Computed values

* CoAuS2 in P63/mmc: r2SCAN electron density of states mass 2.0 m_e, effective density of conduction states at 300 K 7.2e+19 per cm³, distance to the next conduction band 0.82 eV, hole mass 1.2 m_e, hole density of states mass 2.8 m_e, effective density of valence states at 300 K 1.2e+20 per cm³
* CaP2O6 in Cc: r2SCAN electron density of states mass 0.52 m_e, effective density of conduction states at 300 K 9.5e+18 per cm³, distance to the next conduction band 1.01 eV, hole density of states mass 13 m_e, effective density of valence states at 300 K 1.2e+21 per cm³, distance to the next valence band 0.00 eV